With HSE06 on r²SCAN geometries, we obtain for an O atom (bonded to 1 In and 3 Zn at 1.93 to 2.15 Å) in indium zinc oxide (amorphous, 1 In per 5 Zn) (defect-free, melt-quenched sample 3) (remark: such values missed their lab check; a learned potential made the glass) a quadrupole coupling C_Q of ¹⁷O of 1.60 MHz.
With rev-vdW-DF2, we obtain for HCOOH* → HCO* + OH* on C$_{2}$H$_{5}$/Ru(10-15) (C$_{2}$H$_{5}$ precoverage = 5.9 nm⁻²) (supercell area of 1.35 nm²) (remark: this method missed its lab check on clean surfaces' barriers; the layer rearranges into a higher form than its reference, and a lower one may exist; the layer has a lower arrangement that the search missed; the barrier may be too high, as the path starts above the reactants' lowest state; the search may have missed a lower arrangement of the layer) an activation barrier from the adsorbed reactant of 0.69 eV.
With r²SCAN+rVV10, we obtain for an N atom (in C6H17HfN2O; bonded to 2 C and Hf; accepting an H bond from O; one of 2 alike) of the adsorbed product of the step O-Hf(NEtMe)3* + H2O → O-Hf(NEtMe)2(OH)* + HNEtMe (earlier: Hf(NEtMe)4 binds at O-H and loses NEtMe as HNEtMe) on hydroxylated hexagonal La2O3(0001), with 10.0 OH per nm² (coverage 0.83 per nm²) (remark: one of several forms of this termination; the surface is metastable, as it has a lower form; the product may have lower forms) a shortest bond length N-C of 1.44 Å, a longest bond length N-C of 1.45 Å, a bond length N-Hf of 2.15 Å, a hydrogen-bond length from H to its acceptor (accepted from O) of 2.13 Å and a height above the adsorbate-free surface's top heavy atom of 2.5 Å.
Calculations on Cu(Me-amd) + Cl → Cu(CH$_{3}$NC(CH$_{2}$)NCH$_{3}$) + HCl in the gas phase (Me-amd: N,N'-dimethylacetamidinate) with transition-state theory with Eckart tunneling on PBE0-D3(BJ)//ωB97X-D3(BJ) (remark: not checked against measurements; the pair may be trapped as a complex) yield a log10 of the rate constant in cm³ molecule⁻¹ s⁻¹ (100 °C, high-pressure limit) of -9.4, a log10 of the rate constant in cm³ molecule⁻¹ s⁻¹ (200 °C, high-pressure limit) of -9.3, a log10 of the rate constant in cm³ molecule⁻¹ s⁻¹ (300 °C, high-pressure limit) of -9.3 and a log10 of the rate constant in cm³ molecule⁻¹ s⁻¹ (400 °C, high-pressure limit) of -9.4.
With LAK on r²SCAN geometries, we obtain for an O atom (bonded to 2 In and 1 Ga; to 1 In and 2 Ga without the defect; 2.43 Å from the defect) at interstitial H (charge -1; as a hydroxyl; nearest metals Ga at 2.3 Å, In at 2.6 Å, In at 2.8 Å, Ga at 3.0 Å and In at 3.3 Å) in indium gallium oxide (amorphous, 3 In per 1 Ga) (remark: such values missed their lab check; a learned potential made the glass; the structure isn't a minimum in HSE06; it may ionize in a larger cell; metals trap two of the electrons, and in HSE06 such forms are almost never as stable as charge +1; includes a lasting rearrangement of the glass; the sign means little, as η is near 1) a quadrupole coupling C_Q of ¹⁷O of 5.09 MHz.
Calculations on vacancy-mediated Pt diffusion in hexagonal vanadium nitride (space group P-6m2) (substituting for V, as a complex with a vacant V site) with r2SCAN meta-GGA (remark: not checked against measurements; a structure wasn't relaxed in its final electronic state) yield a solute-vacancy binding energy (positive if they attract) of 1.13 eV.
With r²SCAN+rVV10//rev-vdW-DF2, we obtain for the sublimation 1/2 Al2(hmds)2(Me)2(NH2)2(s) → AlC7H23N2Si2(g) (molecular crystal, space group P21/c, 2 formula units per primitive cell, hypothetical packing copied from the Ga analogue) (remark: the same calculation in rev-vdW-DF2 missed its lab check on differences between like compounds) a static sublimation energy (no vibrations) of 197.6 kJ/mol and a sublimation enthalpy at 298 K of 190.0 kJ/mol.
Calculations on an O atom (bonded to 1 Ga and 2 Zn; 3.40 Å from the defect) at an O vacancy with one H 2.6 Å away (charge -1; as H on metal; the missing O was bonded to 3 Ga; the metals nearest to the vacant site are Ga at 1.4 Å, Ga at 1.6 Å, Ga at 2.2 Å, Ga at 3.4 Å and Zn at 3.4 Å) in amorphous Ga-Zn oxide (Ga:Zn = 2:1) with r2SCAN meta-GGA (remark: such values missed their lab check; a learned potential made the glass; metals trap two of the electrons) yield a quadrupole coupling C_Q of ¹⁷O of -3.92 MHz and a field-gradient asymmetry η of 0.80.
With r²SCAN+rVV10, we obtain for a free-standing (001) film of 6 cation layers cut from polar orthorhombic (Pca21) HfO2 (polar axis c, with 1 H2O taken up on each face per 26 Å² cell, faces named by its polarization as cut) (remark: not checked against measurements; the film left that phase as it relaxed, and what it became depends on the search) a mean bond length of O bound to 3 cations (at the polarization's positive face) of 2.09 Å and a mean Bader charge of O bound to 3 cations (at the polarization's positive face) of -1.32 e.
Calculations on gaseous TeCl2 (name: tellurium dichloride) with binary-encounter-Bethe (BEB) theory on G0W0 levels//ωB97X-D3(BJ) (remark: not checked against measurements) yield a total electron-impact ionization cross section at 10 eV of 0.337 Å², a total electron-impact ionization cross section at 12 eV of 0.856 Å², a total electron-impact ionization cross section at 15 eV of 2.70 Å², a total electron-impact ionization cross section at 20 eV of 5.75 Å², a total electron-impact ionization cross section at 30 eV of 9.50 Å² and a total electron-impact ionization cross section at 50 eV of 12.0 Å².
Calculations on acetic acid adsorbed on amorphous Ta2O5 with 4.7 OH per nm² (not dissociated, surface concentration 0.79E14 cm-2) with r²SCAN+rVV10 (remark: one small patch, and a learned potential made the glass; the surface is metastable, as it has a lower form; at best metastable, as a reacted form is lower in r2SCAN+rVV10) yield a shortest bond from adsorbate O to surface Ta of 2.27 Å, a shortest hydrogen bond (O-H···O, from the adsorbate's H to the acceptor) of 1.68 Å, a largest change in C-O bond length on adsorption of -0.048 Å, a largest change in O-H bond length on adsorption of 0.034 Å and a largest change in C-H bond length on adsorption of 0.011 Å.
With DD-PBE0 + transition-state theory with r²SCAN prefactors, we obtain for a-In-W-Zn-O (In:W:Zn = 3:1:2) containing an H_i defect (averaged over sites) (remark: a learned potential made the glass; not checked against measurements; in r2SCAN it would probably ionise first at some sites) a log10 of the lowest-barrier hop's rate per second (charge -1, H moves among the metals, at 100 °C) of 1.1, a log10 of the lowest-barrier hop's rate per second (charge -1, H moves among the metals, at 250 °C) of 4.5 and a log10 of the lowest-barrier hop's rate per second (charge -1, H moves among the metals, at 400 °C) of 6.4.
Calculations on a Ge-on-Cd substitution (GeCd) in zinc-blende cadmium telluride (charge 0, atom: Cd with 4 Te at 2.84 Å, 4.7 Å from the defect) with r²SCAN ΔSCF (remark: such values missed their lab check, which had only other elements) yield a core-level Cd 3d binding-energy shift (relative to the perfect crystal) of 0.00 eV, an initial-state part of the Cd 3d shift (relative to the perfect crystal) of 0.02 eV and a final-state (screening) part of the Cd 3d shift (relative to the perfect crystal) of -0.02 eV.
Calculations on Al(CH3)2Cl adsorbed on Al-terminated θ-CuAl2(001) precovered with 2.2 Me-amd per nm² (1.83 nm² cell, Me-amd: N,N'-dimethylacetamidinate) with rev-vdW-DF2 (remark: this method missed its lab check on clean surfaces; the layer rearranges into a lower form than its reference; the clean surface's cell may differ in width) yield a change in adsorption energy from the clean surface (positive if weaker) of -0.19 eV.
Calculations on atomic O adsorbed on Ir(111) precovered with 3.9 CO per nm² (1.03 nm² cell) with rev-vdW-DF2 yield a net Bader charge on the adsorbate of -0.78 e, a work function change on adsorption of 0.05 eV and a highest harmonic wavenumber of the adsorbate of 488 cm-1.
With HSE06 on r²SCAN geometries, we obtain for an In atom (bonded to 5 O at 2.02 to 2.24 Å) in a-InGaZnO (In:Ga:Zn = 3:1:1) (defect-free, melt-quenched sample 7) (remark: such values missed their lab check, which had only other elements; a learned potential made the glass) a quadrupole coupling C_Q of ¹¹⁵In of -364 MHz.
With ωB97X-D3(BJ), we obtain for the gas-phase reaction Si(CH3)3(NHSi(CH3)3) + SiH3NHSiH3 → Si(CH3)3(N(SiH3)2) + Si(CH3)3(NH2) (second reactant: a molecular model of an imide bridge; surface modeled: silicon nitride) a reaction entropy at 298 K and 1 bar of 4.0 J/(mol K).
With harmonic transition-state theory on optB88-vdW//rev-vdW-DF2, we obtain for the reaction Ni(tmeda)(C2H5)Cl* + H* → Ni(tmeda)Cl* + C2H6* on Al-terminated Ni2Al3(10-11) (tmeda: tetramethylethylenediamine) (remark: the same calculation in rev-vdW-DF2 missed its lab check on barriers) a log10 of the backward rate constant in s⁻¹ (300 °C, per site at unit coverages) of -10.2.
Calculations on an added B atom in a-Hf$_{41}$Si$_{11}$N$_{48}$ (seeded in the largest open-volume sites and relaxed, site-averaged) with RPBE on r²SCAN geometries (remark: the same calculation in r2SCAN missed its lab check; a learned potential made the glass; single hops understate the barrier to diffusion) yield a barrier of the easiest single hop of 0.82 eV and a solution energy at the easiest hop's saddle (against bulk B) of 1.40 eV.
With binary-encounter-Bethe (BEB) theory on G0W0 levels//ωB97X-D3(BJ), we obtain for gaseous FeO2 (name: iron dioxide) (remark: not checked against measurements; a ground state's spin is unsure) a peak total electron-impact ionization cross section of 6.83 Å² and an electron energy at the peak of the ionization cross section of 102 eV.
With r²SCAN+rVV10, we obtain for the reaction Ge-Se + NH3 → Ge-NH2 + H-Se of one molecule with one Ge-Se bond in non-crystalline GeSe$_{2}$ (product state for one 2.37 Å Ge–Se bond chosen for a low-energy transition state, attacked Ge bonded to 4 Se, leaving Se bonded to 2 Ge with a bond angle of 101°) (remark: a learned potential made the glass) a Bader charge of the attacked Ge of 1.32 e, a Bader charge of the leaving Se of -0.11 e, a Bader charge of the molecule's N of -1.32 e and a Bader charge of the transferred H of -0.07 e.
Calculations on a silicon adatom on zinc (0001) with transition-state theory on PBEsol with r²SCAN+rVV10's prefactor (remark: the same calculation in r2SCAN+rVV10 missed its lab check on barriers; only a scale, as the barrier is under 3 kT) yield a rate per path of hopping in the easiest direction (400 °C) of 4.2e+11 s⁻¹.
Calculations on a La-on-Zr substitution (LaZr) in zircon (ZrSiO$_{4}$) (charge +1, spin 1, about C1 symmetry, nucleus: La with 8 O at 2.30 to 2.60 Å, part of the defect, 4.86 Å from the atom with the most spin) with HSE06 hybrid DFT (remark: the defect's images may have set the spin's place) yield a net spin on the atom (in its Voronoi cell) of 0.011 electrons, a net s spin on the atom (in its PAW sphere) of 0.001 electrons, a net p spin on the atom (in its PAW sphere) of 0.011 electrons, a net d spin on the atom (in its PAW sphere) of -0.001 electrons and a net f spin on the atom (in its PAW sphere) of 0.001 electrons.
Calculations on an In atom (bonded to 5 O at 2.11 to 2.21 Å) in a-InGaZnO (In:Ga:Zn = 1:3:6) (defect-free, melt-quenched sample 8) with HSE06 on r²SCAN geometries (remark: such values missed their lab check, which had only other elements; a learned potential made the glass) yield a quadrupole coupling C_Q of ¹¹⁵In of 230 MHz.